Simulation summary

| compound | space group | system | theory | remark | result |
|---|---|---|---|---|---|
| SeZn | - | P_Se defect, charge -1, atom: Se with 4 Zn at 2.44 to 2.50 Å, 4.0 Å from the defect | r2SCAN ΔSCF | such values missed their lab check, which had only other elements | Se 3d core-level shift (CLS) referenced to the ideal bulk crystal -0.40 eV; Se 3d BE shift due to initial-state effects, relative to the perfect lattice -0.39 eV; core-hole screening component of the selenium 3d XPS chemical shift vs. the defect-free crystal -0.01 eV |
| InP | - | (Mg_In + Se_P) complex, charge 0, atom: Se with 1 Mg at 2.63 Å and 3 In at 2.70 Å, part of the defect | PBEsol ΔSCF on r2SCAN geometries | such values missed their lab check, which had only other elements; one k-point can split like atoms by about 0.3 eV | Se 3d core-level binding energy shift relative to substitutional Se on the P site in charge state +1 -0.33 eV |
| molybdenite (MoS₂) | P6₃/mmc, #194 | (Se_S + Ti_Mo) complex, 2H polytype, at the measured lattice, charge -2, atom: Se with 1 Ti at 2.52 Å, 2 Mo at 2.52 Å and 7 S at 3.18 to 3.22 Å, part of the defect | HSE06 ΔSCF on r2SCAN geometries | such values missed their lab check, which had only other elements | Se 3d core-level binding energy shift relative to substitutional Se on the S site in charge state 0 -1.31 eV |